1. Ga2 In1 N3 [Cc, no. 9], at 600 K: DFT-r2SCAN 100 × F_cubic/F_harmonic at classical thermal displacements 21, percentage contribution of four-phonon processes to the scattering of heat-carrying phonons 10, percentage of lattice thermal conductivity from wave-like tunnelling 1
2. Be1 Cu1 Ga1 Se3 [Cm, no. 8], at 300 K: DFT-r2SCAN 100 × F_cubic/F_harmonic at classical thermal displacements 19, percentage contribution of four-phonon processes to the scattering of heat-carrying phonons 11, percentage of lattice thermal conductivity from wave-like tunnelling 1
3. Cl3 Mo1 [P-31c, no. 163], at 600 K: r2SCAN+U+rVV10 100 × F_cubic/F_harmonic at classical thermal displacements 25, percentage contribution of four-phonon processes to the scattering of heat-carrying phonons 19
4. Cr1 Ga1 O3 [C2/c, no. 15], at 300 K: r2SCAN+U 100 × F_cubic/F_harmonic at classical thermal displacements 15, percentage contribution of four-phonon processes to the scattering of heat-carrying phonons 3, percentage of lattice thermal conductivity from wave-like tunnelling 1